First-principles data

| compound | symmetry | system | theory | result |
|---|---|---|---|---|
| Ti3MoCN3 | Amm2 | W substituting for Mo, 1 in 4 | DFT (PBEsol) | substitution energy 0.27 eV |
| Cl₆Cs₂GeSn | P4/mmm | - | WC | calculated band gap 0.21 eV |